bare Ir(111), surface Ir atom (bonded to H and 9 Ir; 0.1 Å above the adsorbate-free surface's top heavy atom) beside intact adsorbed AlHMe2, coverage 0.98 per nm² by RPBE ΔSCF on r2SCAN+rVV10 geometries (remark: its lab check passed, but had no case like this; at best metastable, as a reacted form is lower) -> BE(Ir 4f7/2) relative to the Fermi edge with single-line experimental calibration 60.50 eV, XPS chemical shift of Ir 4f7/2 from the substrate component -0.30 eV